[rVV10] BiSbAlS4I in Cm, no. 8 (remark: without LO-TO splitting): highest Γ-point phonon frequency = 356 cm-1